DFT results

Sc4Bi2O(100) slab (space group I4/mmm), 4.3 Å slab by HSE06 -> work function 3.60 eV
CaMgBi, (100) film, about 9 Å thick (on the ordered crystal's own axes), with La for the outermost Ca by HSE06 -> theoretical band gap 0.00 eV
β-mercury by PBEsol (remark: doubtful) -> density of states within about 0.4 eV of the Fermi level 0.209 states/eV per atom
BaPtSi3 (space group I4mm) by PBEsol -> density of states within about 0.2 eV of the Fermi level 0.332 states/eV per atom
ZrAu(101) slab (space group P4/mmm), 9.8 Å slab by LDA -> density of states within about 0.2 eV of the Fermi level 1.212 states/eV per atom
6H-Ba3SrTa2O9, neutral strontium on the tantalum site (SrTa), vs. pure elements, 30 atoms/cell by SevenNet-0 (machine-learned potential) (remark: doubtful: the cell, or its vacuum, may be too small for this result) -> formation energy 8.91 eV
LuSn2, slab cut parallel to the (001) plane, thickness ~8 Å, Sc replacing the outermost Lu atoms by HSE06 -> theoretical band gap 0.00 eV
CuAl2-type AgIn2(100) slab, 13.6 Å slab by BEEF-vdW (remark: doubtful: it includes the strain energy of another functional's geometry) -> surface energy 0.55 J/m²
Cd6S4SeTe (space group R3), mercury incorporated on the cadmium sublattice (HgCd) (next to 3 S and 1 Se), 1 in every 12 substituted by DD-r2SCANH -> theoretical widest gap near the Fermi level 1.924 eV, theoretical gap between filled and empty levels 1.924 eV
Li2EuGeS4(100) slab (space group I-42m), 9.7 Å slab by HSE06 -> ionization potential 5.91 eV
magnesium orthovanadate (space group Cmce), cobalt incorporated on the vanadium sublattice (Co_{V}), 1 in every 4 substituted by HSE06 -> theoretical widest gap near the Fermi level 2.757 eV, theoretical gap between filled and empty levels 2.757 eV [experiment: undoped Mg3V2O8 (Cmce): optical gap = 3.85 eV (fundamental absorption boundary, optical absorption)]
Ti2InN(11-20) slab (space group R-3m), 6.1 Å slab by HSE06 -> density of states within about 0.2 eV of the Fermi level 0.427 states/eV per atom
Y6RuSb2 (space group P-62m), (10-10) surface, 7.0 Å film by PBEsol -> surface energy 1.03 J/m²
Ti4Nb4Zn(100) slab (space group I4/mmm), 18.7 Å slab by r²SCAN -> surface energy 2.17 J/m²
HfZr3Ta2N6 (space group Cm) by r²SCAN -> density of states within about 0.4 eV of the Fermi level 0.330 states/eV per atom
RuPt12Pd3 (space group P4/mmm), neutral carbon at an interstitial site (C_{i}), vs. pure elements, 32 atoms/cell by MS0 (remark: doubtful: it includes the strain energy of another functional's geometry) -> formation energy 2.16 eV
VMo2(010) slab (space group Cmcm), 13.0 Å slab by LDA -> work function 4.77 eV
tin dioxide(001) slab (space group Pnma), 5.6 Å slab by PBEsol -> electron affinity 6.43 eV [experiment: SnO2 (rutile, P42/mnm): electron affinity = 4.5 eV (approximate, from conduction band minimum versus vacuum)]
RuPt4NiGe4 (space group Amm2), neutral germanium vacancy (VGe) (next to 6 Pt and 1 Ru), 30-atom host supercell by TM -> density of states within about 0.4 eV of the Fermi level 0.505 states/eV per atom
barium metaniobate(100) slab (space group Pbam), 6.1 Å slab by PBEsol -> electron affinity 3.43 eV
Ba2CrNbO6 (space group Fm-3m), neutral barium vacancy (VBa), vs. pure elements, 40 atoms/cell by r²SCAN (remark: not the ground state) -> formation energy 8.02 eV
Zr3Ti2Zn (space group P4/mmm), (110) surface, 4.3 Å film by r²SCAN -> density of states within about 0.2 eV of the Fermi level 0.988 states/eV per atom
YPd3S4 (space group Pm-3n) by LDA -> density of states within about 0.4 eV of the Fermi level 0.290 states/eV per atom
Cs3H2F (space group P-3m1), neutral fluorine vacancy (VF), vs. pure elements, 24 atoms/cell by r²SCAN -> formation energy 6.14 eV